ordered WSe1.5Te0.5 (space group P-6m2, no. 187) (P3m1 order with 9% unlike pairs) was studied in vdW-DF-C09 (remark: doubtful: it includes the strain energy of another functional's geometry), where its formation energy from the elements equals -0.4 eV per atom.
Within PBE+D3(BJ), Al2AsBi (space group P3m1, no. 156) is found to have a formation energy from the elements of -0.1 eV per atom.
AlB12C2 (space group R-3m, no. 166) was studied in optB86b-vdW (remark: doubtful: it includes the strain energy of another functional's geometry), where its formation energy from the elements equals -0.1 eV per atom.
ThSb2 (space group P4/nmm) was studied in BLYP, where its formation energy from the elements equals -0.7 eV per atom.